Calculated properties

crystal  space group  system  theory  remark  result
Ta3MnS8  R-3m  -  HSE06  -  net spin moment 0.42 μB per atom
Ti6IrBi  #200  (001)-plane biaxial strain: +0.5%  vdW-DF  -  electronic density of states near the Fermi level (within about 0.2 eV) 1.139 states/eV per atom
aluminum vanadate  #12  -  r²SCAN  without LO-TO splitting  highest-frequency Γ mode without LO–TO splitting 982 cm-1
RbKSe  #131  -  r²SCAN  -  calculated direct band gap 2.326 eV
CsLi3Cl4  Cmmm  -  r²SCAN  -  calculated density 2.584 g/cm^3; avg. NN distance rNN 2.732 angstrom; lattice constant a 8.379 angstrom; lattice parameter b 11.62 angstrom; c-axis length 3.900 angstrom; average nearest-neighbor distance around Li (CN = 6) 2.791 angstrom
ZnZr  #129  -  PBEsol  -  product of resistivity and electron mean free path along the c direction 22.73 10⁻¹⁶ Ω m²
In2Al4P5As  #156  -  PBEsol  -  lowest q = 0 optical phonon frequency ν_opt (minus sign if imaginary) 40.20 cm-1; direction-averaged optical dielectric constant 9.299; zero-frequency electronic refractive index (directional average) 3.050; linear birefringence (e-ray index minus o-ray index) 0.029
AuAg2Sn  #123  -  HSE06  -  stiffness matrix element C13 67.17 GPa; stiffness matrix element C33 112.0 GPa; stiffness matrix element C44 23.44 GPa; Hill-averaged Poisson ratio 0.386; polycrystalline longitudinal sound velocity 3.179 km/s; polycrystalline shear wave velocity 1.370 km/s
Ag3Ga  #221  (111) in-plane biaxial strain of +1.6%, no out-of-plane cell relaxation  HSE06  -  electronic density of states near the Fermi level (within about 0.2 eV) 0.289 states/eV per atom; average electron speed at the Fermi level 12.59 10⁵ m/s; strain energy per atom 5.101 meV atom⁻¹; average in-plane normal stress (+ tensile, − compressive) 2.825 GPa
Ti4BN3  #221  -  r2SCAN+SOC  -  formation energy from the elements -1.64 eV per atom
gallium antimonate  #13  -  PBEsol  -  conduction-band effective mass 0.20 m_e
CdSn2O5  #63  -  SevenNet-l3i5 (machine-learned potential)  without LO-TO splitting  highest-frequency Γ mode without LO–TO splitting 695 cm-1
In3AlPAs3  #25  4 GPa  HSE06  without LO-TO splitting  highest-frequency Γ mode without LO–TO splitting 417 cm-1
Ba4SiGeS4Se4  Pm  -0.75% uniaxial strain along [010]  r²SCAN  -  d_max from Ba to its first coordination shell 4.110 angstrom; mean ε_trans 0.186 %
vanadium disulfide  #186  -  HSE06  doubtful  calculated Eg 0.41 eV
PbCdSn2Se4  #47  +1.12% [100]/[010] shear strain  N12  without LO-TO splitting  highest-frequency Γ mode without LO–TO splitting 140 cm-1
TiTaGaC  #164  (0001)-plane biaxial strain: +1.5%  HISS  -  electronic density of states near the Fermi level (within about 0.2 eV) 0.245 states/eV per atom; strain energy per atom 8.405 meV atom⁻¹; average in-plane normal stress (+ tensile, − compressive) 6.169 GPa
W3TaSi8  #123  -  r²SCAN  -  electronic density of states near the Fermi level (within about 0.4 eV) 0.169 states/eV per atom
InB3AsPSb2  #1  -  AM05  doubtful: it includes the strain energy of another functional's geometry  formation energy from the elements 0.27 eV per atom
Ga2Se5  #12  -  HSE06+D3(BJ)  -  calculated Eg 1.78 eV
InSiTe3  #162  uniaxial [1-100] strain of -1.6%  r2SCAN+D3(BJ)  -  strain energy per atom 1.887 meV atom⁻¹; uniaxial stress σ (positive in tension) -1.230 GPa
InAl4NAs4  Imm2  -  r²SCAN  without LO-TO splitting  highest-frequency Γ mode without LO–TO splitting 479 cm-1
SrGeSSe  #123  -  PBEsol  -  formation energy from the elements -1.06 eV per atom
Ba4Tl3InBiAs3  #8  -  MACE-MPA-0+D3(BJ) (machine-learned potential)  -  average volume per atom 34.5 Å³ per atom